β-Si$_3$N$_4$(0001) surface terminated with 6.0 NH$_2$ and 6.0 NH per nm², band of the bend of NH bonded to two Si (one mode per cell) at the reacting site after the step N-MoF5* + N2H4 → N-MoF4(NHNH2)* + HF (earlier: MoF6 binds at N-H and loses F as HF; one surface proton had also moved), 1.5 nm² cell
functional: rev-vdW-DF2
remark: such values missed their lab check in r2SCAN+rVV10; the product may have lower forms
harmonic wavenumber: 1150 cm-1

Si(100)-(2×1), with one H on each dimer atom, band of the bend of SiH bonded to three Si (8 modes per cell) at the reacting site after the step Si-H* + MoCl5 → Si-MoCl4* + HCl, 1.2 nm² cell
functional: r2SCAN+rVV10
remark: the product may have lower forms
harmonic wavenumber (intensity-weighted mean): 627 cm-1
harmonic wavenumber with D in place of H: 463 cm-1

low-cristobalite SiO$_2$(101) (NH$_2$ coverage: 4.9 nm⁻²), band of the symmetric C-H stretch of CH3 bonded to C (3 modes per cell) at the reacting site after the step N-H* + Hf(NEtMe)4 → N-Hf(NEtMe)3* + HNEtMe, 1.6 nm² cell
functional: PBEsol
remark: such values missed their lab check in r2SCAN+rVV10; one of several forms of this termination; the product may have lower forms
harmonic wavenumber (intensity-weighted mean): 2938 cm-1

bare ($\bar{1}$11) surface of monoclinic HfO$_2$, band of the symmetric C-H stretch of CH3 bonded to Si (3 modes per cell) at the reacting site after the step SiMe3(NMe2) → SiMe3* + NMe2*, 1.3 nm² cell
functional: PBEsol
remark: such values missed their lab check in r2SCAN+rVV10; the product may have lower forms
harmonic wavenumber (intensity-weighted mean): 2944 cm-1